{"compound": "orthorhombic Pb2MgSSe2", "space_group": "Imm2", "method": "PBEsol", "remark": "without LO-TO splitting", "highest zone-center phonon [cm-1]": 218}